Relaxed structures from a DFT study of N on O's site next to Sc on Hf's site in HfZrO4 (Pc); polar orthorhombic phase, Hf and Zr in alternate (001) planes, on the O site with 2 Hf and 1 Zr at a mean 2.11 Å

They can include metastable forms, forms that only their symmetry keeps from distorting, and reference structures, such as a clean host or a free molecule. Many lattices were held, and may come from another functional. Learned potentials proposed many of the starting structures, and made any amorphous part.

A supercell with the defect (23 Hf, 1 N, 95 O, 1 Sc and 24 Zr atoms, charge +1, net moment 1 μB), relaxed in HSE06:
144
Lattice="-5.2731 -10.1022 5.0861 -5.25 5.0511 -10.1482 5.2808 -5.0511 -10.1641" pbc="T T T"
Zr -0.134 -1.194 -17.769
O -1.402 -4.83 -16.496
O -1.35 0.223 -16.487
O -0.83 -2.231 -15.972
Hf -2.433 -6.222 -15.231
Hf 0.184 -3.877 -15.233
Hf -2.374 -1.054 -15.195
O -1.189 -4.872 -13.975
O -3.824 -0.182 -13.966
O -1.181 0.2 -13.971
O -3.79 -5.314 -13.896
O -1.916 -2.168 -13.459
O -4.555 -7.959 -13.386
O -1.894 -7.26 -13.442
O 0.712 -2.861 -13.444
O -4.537 -2.919 -13.32
Zr -2.769 -8.924 -12.685
Zr -0.149 -6.229 -12.691
Zr -2.783 -3.851 -12.664
Zr 2.493 -3.868 -12.706
Zr -0.131 -1.177 -12.68
Zr -2.783 1.201 -12.662
Zr -5.399 -6.278 -12.612
O -4.032 -10.299 -11.395
O -1.407 -9.928 -11.399
O -4.025 -5.236 -11.359
O 1.24 -5.227 -11.433
O -1.395 -4.872 -11.413
O 3.872 -4.864 -11.423
O -4.031 -0.183 -11.409
O -1.4 0.19 -11.415
O -3.33 -7.898 -10.865
O -0.706 -7.236 -10.87
O 1.919 -2.839 -10.909
O -5.979 -2.206 -10.866
O -0.714 -2.184 -10.896
O -3.344 2.198 -10.869
O -5.97 -7.243 -10.821
O -3.328 -2.856 -10.836
Hf 0.184 -8.93 -10.172
Hf 2.843 -6.235 -10.173
Hf 0.196 -3.847 -10.189
Hf -5.073 1.173 -10.152
Hf -2.444 -11.287 -10.135
Hf -5.029 -8.912 -10.135
Hf -2.433 -6.214 -10.13
Hf -5.066 -3.875 -10.122
Hf -2.441 -1.169 -10.143
O -3.815 -10.28 -8.877
O -1.171 -9.925 -8.88
O 1.458 -5.206 -8.935
O -6.443 -4.867 -8.856
O 4.084 -4.9 -8.9
O -1.199 -4.805 -8.909
O -3.829 -0.177 -8.888
O -6.471 0.184 -8.892
O -1.175 0.187 -8.898
O -3.802 -5.235 -8.843
O -1.912 -12.287 -8.35
O 0.776 -7.913 -8.439
O 3.342 -7.243 -8.366
O 0.723 -2.861 -8.381
O -4.521 -7.913 -8.332
O -7.185 -7.222 -8.309
O -1.84 -7.233 -8.328
O -4.537 -2.876 -8.317
O -7.182 -2.176 -8.346
O -1.928 -2.168 -8.34
O -4.562 2.174 -8.35
Zr -0.045 -6.17 -7.763
Zr 2.491 -8.979 -7.701
Zr -0.138 -11.278 -7.579
Zr -2.743 -8.919 -7.607
Zr -5.408 -6.233 -7.592
Zr -8.046 -3.858 -7.584
Zr -2.764 -3.87 -7.579
Zr 2.498 -3.847 -7.616
Zr -5.411 -1.187 -7.611
Zr -0.15 -1.191 -7.616
Zr -2.788 1.18 -7.603
O 1.262 -5.16 -6.374
O -4.042 -10.253 -6.325
O 1.297 -10.29 -6.349
O -1.421 -9.949 -6.317
O -9.306 -5.235 -6.314
O -4.069 -5.21 -6.296
O -1.387 -5.095 -6.329
O -6.68 -4.864 -6.308
O -4.049 -0.188 -6.33
O -1.415 0.165 -6.333
N 0.227 -7.419 -5.962
O -0.702 -12.293 -5.772
O -3.221 -7.879 -5.797
O 1.578 -7.7 -5.833
O -5.953 -7.245 -5.778
O -8.612 -2.864 -5.769
O -3.338 -2.881 -5.768
O 1.919 -2.834 -5.793
O -0.749 -2.262 -5.84
O -5.983 -2.176 -5.805
O -3.394 2.211 -5.807
Hf 0.188 -13.982 -5.061
Hf -2.453 -11.286 -5.058
Hf -5.068 -8.924 -5.059
Hf -7.709 -6.225 -5.055
Hf 0.19 -3.879 -5.071
Hf -5.117 -3.843 -5.051
Hf -2.456 -1.179 -5.07
Hf -2.578 -6.153 -4.984
Sc 0.158 -9.204 -4.887
O -3.835 -10.279 -3.803
O -9.088 -5.246 -3.796
O -3.859 -5.201 -3.778
O -6.463 -4.884 -3.79
O -1.212 -4.876 -3.821
O -3.834 -0.17 -3.824
O -1.193 0.173 -3.819
O -1.249 -10.01 -3.721
O -1.878 -7.27 -3.357
O -1.916 -12.313 -3.267
O -4.52 -7.889 -3.299
O -7.193 -7.246 -3.264
O -4.558 -2.856 -3.265
O 0.703 -2.867 -3.287
O -1.923 -2.167 -3.276
Zr -2.778 -8.941 -2.525
Zr -0.145 -6.269 -2.533
Zr -5.441 -6.25 -2.506
Zr -2.777 -3.835 -2.51
Zr -0.147 -1.173 -2.533
O -4.053 -5.236 -1.257
O -1.415 -4.886 -1.263
O -4.057 -10.284 -1.247
O -1.418 -9.921 -1.214
O -3.368 -7.902 -0.74
O -6.012 -7.27 -0.724
O -3.35 -2.856 -0.737
O -0.728 -2.209 -0.738
Hf -2.458 -11.271 0.036
Hf -5.089 -8.925 0.02
Hf -2.458 -6.246 -0.013
O -3.836 -5.246 1.246
O -3.834 -10.272 1.28
O -4.566 -7.914 1.813
